Calculated properties

TiZrSSe₃ in P3m1, #156, constrained to the TiPtSSe₃ lattice by r2SCAN+rVV10 (remark: without LO-TO splitting) → ω_max(Γ) 349 cm⁻¹
Pd₂CuZn intermetallic in C2/m, #12 by r²SCAN (remark: without LO-TO splitting) → ω_max(Γ) 243 cm⁻¹
MgZr2Rh in P4mm by PET-MAD-S 1.6 (machine-learned potential) (remark: without LO-TO splitting) → ω_max(Γ) 267 cm⁻¹
A15 Mo by PET-OMAD-S (machine-learned potential) (remark: without LO-TO splitting) → ω_max(Γ) 257 cm⁻¹